DFT results

In3Ga2P2As3 (11-20) (space group No. 160), film 6.2 angstroms in thickness by r2SCAN => mean nearest-neighbor separation 2.476 Å, film thickness (nucleus to nucleus) 4.890 Å, shortest interatomic distance 2.312 Å
Zr2TiC3 (001) (space group No. 71), film 9.7 angstroms in thickness by PBE => mean nearest-neighbor separation 2.183 Å, film thickness (nucleus to nucleus) 7.879 Å, shortest interatomic distance 2.118 Å
BiSb3Te6 (010) (space group No. 8), film 4.3 angstroms in thickness by PBEsol => mean nearest-neighbor separation 2.813 Å, film thickness (nucleus to nucleus) 3.050 Å, shortest interatomic distance 2.782 Å
Ca2N, (11-20) film, about 9 Å thick, with Mg for the outermost Ca by PBEsol => mean nearest-neighbor separation 2.144 Å, vertical distance between the top and bottom atoms 6.436 Å, separation between a replacement atom and the closest atom in the rest of the thin film 1.999 Å